| Compound | Symmetry | Theory | ⟨d⟩ from the V site to its 4 NNs [Å] |
|---|---|---|---|
| NaVO2 | P2/c | DFT (PBEsol) | 2.004 |